{"compound": "Li2MnOTe", "space_group": "P4/mmm", "method": "GGA-PBE", "density [g/cm³]": 4.82, "energy relative to the most stable decomposition products [meV per atom]": 57, "cohesion energy [eV per atom]": 3.71}
{"compound": "cesium gallium tin telluride (CsGaSnTe4)", "space_group": "P4/nbm", "method": "r²SCAN+rVV10", "density [g/cm³]": 4.83, "cohesion energy [eV per atom]": 3.05}
{"compound": "AlZrBO5", "space_group": "C2/c", "method": "GGA-PBE", "E_form [eV per atom]": -2.88}
{"compound": "sodium titanium oxide (Na3Ti4O9)", "space_group": "C2/m", "method": "r²SCAN", "E_form [eV per atom]": -2.86}
{"compound": "GeVCl4", "space_group": "I2_12_12_1", "method": "r²SCAN+U", "density [g/cm³]": 2.79}
{"compound": "potassium sodium magnesium telluride (KNaMgTe2)", "space_group": "P-1", "method": "GGA-PBE", "theoretical electronic band gap [eV]": 2.20}
{"compound": "thallium lutetium oxide (TlLuO2)", "space_group": "R-3m", "method": "r²SCAN", "E_form [eV per atom]": -2.55}
{"compound": "K2NaCrF6", "space_group": "P4/mmm", "method": "r²SCAN+U", "theoretical electronic band gap [eV]": 1.77}
{"compound": "CaGe2O5", "space_group": "P-1", "method": "DD-r²SCANH with spin-orbit coupling", "theoretical electronic band gap [eV]": 6.11}
{"compound": "K2BrCl", "space_group": "Cmc2_1", "method": "HSEsol", "theoretical electronic band gap [eV]": 5.76}
{"compound": "lithium thallium bromide (Li5Tl3Br12)", "space_group": "P1", "method": "r²SCAN+rVV10", "V/N [Å³ per atom]": 26.8}
{"compound": "Mo-Co-Be compound Mo2CoBe3", "space_group": "P6_3/mmc", "method": "PBEsol+DMFT at 600 K with a fixed double counting, paramagnetic", "DMFT bandgap Eg in the PM phase [eV]": 0.0, "DMFT mass enhancement": 1.2, "γ_DMFT per f.u. [mJ/(mol K²)]": 12.4, "largest equal-time local moment ⟨m_z²⟩^(1/2) from dynamical mean-field theory (DMFT) [μB]": 1.74, "largest long-lived local moment of the paramagnet along a single axis from dynamical mean-field theory [μB]": 0.2}
{"compound": "iron protactinium oxide (FePaO4)", "space_group": "I4_1md", "method": "r²SCAN+U", "max. atomic moment [μB]": 4.00, "magnetisation μ0M [T]": 0.00, "FM stabilisation energy against the most favourable competing order [meV per magnetic atom]": -91}
{"compound": "CaGeN2", "space_group": "I-42d", "method": "GW (G₀W₀@r²SCAN)", "theoretical electronic band gap [eV]": 4.33}
{"compound": "thallium manganese palladium fluoride (Tl2MnPdF6)", "space_group": "P4/mmm", "method": "r²SCAN+U", "density [g/cm³]": 7.31, "energy relative to the most stable decomposition products [meV per atom]": 17}
{"compound": "half-Heusler LiMgBi", "space_group": "F-43m", "system": "start: r²SCAN", "method": "GW (G₀W₀@r²SCAN)", "theoretical electronic band gap [eV]": 1.52, "measured": "band gap = 0.4 eV (antifluorite type)"}
{"compound": "PaSiN3", "space_group": "R-3c", "method": "r²SCAN", "density [g/cm³]": 9.90, "energy relative to the most stable decomposition products [meV per atom]": 281, "cohesion energy [eV per atom]": 6.42}
{"compound": "cubic Ba2BiTaO6", "space_group": "Fm-3m", "method": "r²SCAN+rVV10", "V/N [Å³ per atom]": 15.8}
{"compound": "Fe-Ga-Sn compound Fe6GaSn", "space_group": "Fm-3m", "method": "GGA-PBE", "max. atomic moment [μB]": 2.34, "magnetisation μ0M [T]": 1.52, "magnitude of the spin polarisation of the Fermi-level density of states [%]": 58, "FM stabilisation energy against the most favourable competing order [meV per magnetic atom]": 142}
{"compound": "H2POI3", "space_group": "Cm", "method": "HSE", "theoretical smallest direct gap [eV]": 2.59}
{"compound": "YI3", "space_group": "P63/mmc", "method": "HSE06 with spin-orbit coupling", "difference between the minimum direct gap and the fundamental gap (HSE06+SOC) [eV]": 0.00}
{"compound": "calcium gadolinium aluminum oxide (CaGdAlO4)", "space_group": "Cmc2_1", "method": "GGA-PBE", "density [g/cm³]": 5.83, "energy relative to the most stable decomposition products [meV per atom]": 33, "cohesion energy [eV per atom]": 6.22}
{"compound": "osmium oxide (OsO2)", "space_group": "P2_1/c", "method": "GGA-PBEsol", "magnetic moment [μ_B/atom]": 0.00}
{"compound": "Ca2CoTeO6", "space_group": "P21/c", "method": "r²SCAN+rVV10", "E_form [eV per atom]": -2.21}